Calculated properties

Cd2ZnTe2Se (Cmc21), anion: Se; r2SCAN+rVV10; hydrolysis energy (forming H2Se): 0.48 eV per H₂O